| Compound | Symmetry | System | Functional | Remark | Result |
|---|---|---|---|---|---|
| PdPtS2Se2 | P21 | -1.5% uniaxial strain parallel to [100] | r2SCAN | - | theoretical bandgap energy 0.4 eV |
| AgRbSe | I4/mmm | - | SevenNet-0+D3(BJ) (machine-learned potential) | without LO-TO splitting | maximum zone-center phonon frequency (no LO-TO splitting) 259 cm-1 |
| CdMnSe2 | R3m | - | PBE | - | formation energy -0.5 eV/atom |
| AuLiTe | Cmcm | - | PBEsol | without LO-TO splitting | maximum zone-center phonon frequency (no LO-TO splitting) 249 cm-1 |